Na2TaNbO6 (R3) by SevenNet-l3i5+D3(BJ) (machine-learned potential) => bulk elastic modulus 120 GPa
monoclinic MoSi$_{6}$W$_{2}$ (C2/m) by MACE-MPA-0 (machine-learned potential) => bulk elastic modulus 289 GPa